Calculated properties

r²SCAN+rVV10 run on freestanding (210)-oriented antipolar Pbca Hf0.5Zr0.5O2 thin film with a thickness of 3 cation layers, indexed with a = 10.0 Å, b = 5.2 Å, c = 5.1 Å, alternating Hf/Zr layers, no adsorbates (remark: not checked against measurements; it may have no barrier to the lower form; only metastable) finished: mean QTAIM charge of the cations in cation plane 1 from the surface (top and bottom averaged) = 2.58 e, mean QTAIM charge of the cations in cation plane 2 from the surface (top and bottom averaged) = 2.65 e
r²SCAN+rVV10 run on free-standing (111) slab of monoclinic (P21/c) ZrO2 with 5 cation layers, 49 Å² surface cell, 1 × (one O swapped for 2 F) on each of the top and bottom faces (remark: not checked against measurements) finished: mean QTAIM charge of the cations in cation plane 1 from the surface (top and bottom averaged) = 2.68 e, mean QTAIM charge of the cations in cation plane 2 from the surface (top and bottom averaged) = 2.67 e, mean QTAIM charge of the cations in cation plane 3 from the surface (top and bottom averaged) = 2.67 e
r²SCAN+rVV10 run on unsupported 3-cation-layer HfO2 (101) slab cleaved from the tetragonal P42/nmc phase, indices referred to a 3.6 × 3.6 × 5.2 Å cell, in-plane lattice parameters optimized, as-cut areas used, clean surfaces (remark: not checked against measurements; the film left that phase as it relaxed, and what it became depends on the search) finished: mean QTAIM charge of the cations in cation plane 1 from the surface (top and bottom averaged) = 2.68 e, mean QTAIM charge of the cations in cation plane 2 from the surface (top and bottom averaged) = 2.69 e